Calculations on the reaction O-H* + SiMe3(NEt2) → O-SiMe3* + HNEt2 (SiMe3(NEt2) = (diethylamino)trimethylsilane) on a-SiO₂ with an OH site density of 4.1 sites/nm² (1.45 nm² surface unit cell, gas-phase pressure of 10 Pa) with transition-state theory on optB88-vdW//r2SCAN+rVV10 (remark: r2SCAN+rVV10 missed its lab check on sticking probabilities; one patch of a glass that a learned potential made; the adsorbed and transition states count from slightly different forms of the surface; the reference surface relaxed to a lower form; the slab has a lower form) yield an Arrhenius activation energy of the surface reaction starting from the adsorbed state at 250 °C of 0.43 eV and a log10 of the rate constant from the adsorbed state in s⁻¹ at 250 °C of 7.5.